{"formula": "Ta4N3", "sg": "No. 139", "case": "F bound to the N vacancy, energetically preferred N site, F adjacent to 5 Ta and 4 N, includes forming the vacancy, F2 gas as the fluorine source, removed atom going to pure nitrogen", "xc": "r2SCAN+rVV10 on rescaled r2SCAN geometries", "remark": "not checked against measurements", "dissolution energy neglecting zero-point vibrations [eV]": 0.90, "heat of solution with the ZPE correction calculated in r2SCAN [eV]": 0.93}